Calculated properties

Within DFT-r2SCAN, phosphorus on the arsenic sublattice at the As-core 30° Shockley partial dislocation in cubic As1 Ga1 (space group F-43m, no. 216) (Burgers vector 1/6⟨112⟩, line along ⟨110⟩, glide plane (111), core structure: glide set, with its core atoms paired along the line, one defect per 16.0 Å of line) is found to have a nearest-neighbour distance of P in the bulk, charge state 0 of 2.39 angstrom, a Lowdin charge of P, bulk defect in charge state 0 of -0.07 e and a bulk defect relaxation volume (q = 0) of -5.4 Å^3.